HISS predicts that an O dangling bond (backed by one Si) with added OH near the interface of SiO2 on Si(001) (depth in a-SiO2 = 4.0 Å, relative to interface 1) (remark: one site in one model; the site was built around H, so may be tight; a lower structure may be missing; not checked against measurements) has a binding energy (positive if bound) relative to a free OH radical (Fermi level at the VBM of Si) of 1.45 eV, a binding energy (positive if bound) relative to a free OH radical (Fermi level at mid-gap of Si) of 0.75 eV and a binding energy (positive if bound) relative to a free OH radical (Fermi level at the CBM of Si) of 0.05 eV.